Calculated properties

| compound | system | theory | remark | minimum segregation energy over all sites, relative to a substitutional site in bulk Al$_{3}$Sc (negative if bound) [eV] |
|---|---|---|---|---|
| substitutional Ni on the Sc site at the Σ5 (210)[001] symmetric tilt grain boundary in L1₂-ordered Al$_{3}$Sc | one solute per 1.12 nm² of boundary area | RPBE | not checked against measurements; the solute relaxes over 1 Å off that site | -1.01 |